DFT results

[r²SCAN] GaN (space group P63mc) doped with 1.2×10²¹ cm⁻³ Mn (2.78% of the Ga sublattice), neutral dopants in a periodic supercell, lattice constants fixed at the undoped r2SCAN values, 3m site symmetry, without SOC (remark: not checked against measurements): majority-spin Mn d level center in the VB relative to the VBM = -0.45 eV, bottom of the majority-spin Mn d level in the valence band (above the valence band edge) = -0.66 eV, top of the majority-spin manganese d level in the valence band, referenced to the valence band top = -0.25 eV, occupation of the majority-spin Mn d level in the valence band = 100 %, share on Mn of the majority-spin Mn d level in the valence band = 33 %